We ran PBEsol on tetragonal LiFeP (P4/nmm) and found that its theoretical band gap is 0.00 eV.
We ran HSEsol on tetragonal Be15GaSn16P32 (P-4) and found that its theoretical band gap is 0.00 eV.